Simulation summary

Ba2AgSb (space group Fm-3m), O on Sb's site
functional: r2SCAN+rVV10 with HSE06 band edges
trap level Et − Ev (0/+): 0.22 eV
trap depth Ec − Et (0/+): 0.26 eV

Al2CS (space group P-4m2), N on C's site
functional: r2SCAN with HSE06 band edges
trap level Et − Ev (0/+): 1.15 eV
trap depth Ec − Et (0/+): 0.04 eV

LuNbO4 (space group P2/c), Zr(Lu)
functional: r2SCAN with HSE06 band edges
remark: further charges may be stable
trap level Et − Ev (0/+): 4.07 eV
trap depth Ec − Et (0/+): 0.90 eV

olivine-type Ca2GeO4, V(O), site 8d at 0.16 0.54 0.28
functional: HSE
remark: further charges may be stable
trap level Et − Ev (0/2+): 2.70 eV
trap depth Ec − Et (0/2+): 2.79 eV

Au2O(SeO3)2 (space group Pba2), H(i)
functional: r2SCAN+rVV10 with HSE06 band edges
trap level Et − Ev (0/+): 2.06 eV
trap depth Ec − Et (0/+): 0.94 eV
trap level Et − Ev (-/0): 2.59 eV
trap depth Ec − Et (-/0): 0.40 eV

LiTlNd2Mo4O16 (space group C2/c), Nb(Mo), site 8f at 0.02 0.06 0.09
functional: r2SCAN with HSE06 band edges
remark: further charges may be stable; 4f levels left out
trap level Et − Ev (-/0): 1.13 eV
trap depth Ec − Et (-/0): 2.68 eV

2H-WSe2 (space group P63/mmc), Mo on W's site next to N on Se's site
functional: r²SCAN
trap level Et − Ev (-/0): 0.24 eV

NaVO2F2 (space group P2_1), Mg(Na)
functional: r2SCAN with HSE06 band edges
remark: further charges may be stable
trap level Et − Ev (0/+): 2.69 eV
trap depth Ec − Et (0/+): 1.17 eV

high-temperature clinoenstatite (MgSiO3) (space group C2/c), V(O), site 8f at 0.12 0.25 0.16
functional: HSE
remark: further charges may be stable
trap level Et − Ev (0/2+): 3.49 eV
trap depth Ec − Et (0/2+): 3.09 eV

CaSc2O4 (space group Cmcm), Zr(Sc)
functional: DD-RSH-CAM
remark: further charges may be stable
trap level Et − Ev (0/+): 5.37 eV
trap depth Ec − Et (0/+): 0.54 eV

AlN, P(N)
functional: r2SCAN with HSE06 band edges
trap level Et − Ev (2+/3+): 0.45 eV
trap depth Ec − Et (2+/3+): 5.15 eV
trap level Et − Ev (+/2+): 0.49 eV
trap depth Ec − Et (+/2+): 5.11 eV
trap level Et − Ev (0/+): 1.17 eV
trap depth Ec − Et (0/+): 4.43 eV

Y2S3 (space group Pnma), N on S's site, site 4c at 0.12 0.25 0.94
functional: HSE
trap level Et − Ev (-/+): 1.01 eV
trap depth Ec − Et (-/+): 0.44 eV